{"formula": "IrRhAl₂", "sg": "P4/mmm, #123", "case": "1 + 1 superlattice", "xc": "r2SCAN", "incompressibility [GPa]": 232}
{"formula": "Al3BN2P2", "sg": "P-4m2", "xc": "LDA", "incompressibility [GPa]": 154}
{"formula": "MgSc", "sg": "R-3m", "xc": "PET-OMAD-S (machine-learned potential)", "incompressibility [GPa]": 47}
{"formula": "Ru₂RhAl₃", "sg": "P3̄m1, #164", "xc": "PBEsol", "incompressibility [GPa]": 218}
{"formula": "half-Heusler HfNiSi", "xc": "PET-OMat-S (machine-learned potential)", "incompressibility [GPa]": 160}
{"formula": "NiS", "sg": "P42/mmc", "observed": "NiS (phase not stated): bulk modulus = 156 GPa", "xc": "PBEsol", "incompressibility [GPa]": 121}
{"formula": "Hf₂MoC₂N", "sg": "I4mm, #107", "xc": "PBEsol", "incompressibility [GPa]": 291}
{"formula": "Pd₂GeSi", "sg": "Pmm2, #25", "xc": "PBEsol", "incompressibility [GPa]": 158}
{"formula": "TiNiSi", "sg": "F4̄3m, #216", "xc": "LDA", "incompressibility [GPa]": 182}
{"formula": "cubic Laves phase LaAl₂", "sg": "Fd3̄m, #227", "observed": "bulk modulus = 69 GPa", "xc": "PBEsol", "incompressibility [GPa]": 72}
{"formula": "BaCuSF", "sg": "P4/nmm, #129", "xc": "PBEsol", "incompressibility [GPa]": 70}
{"formula": "hcp Hf", "sg": "P6₃/mmc, #194", "observed": "bulk modulus = 109 GPa (hcp)", "xc": "PBE", "incompressibility [GPa]": 108}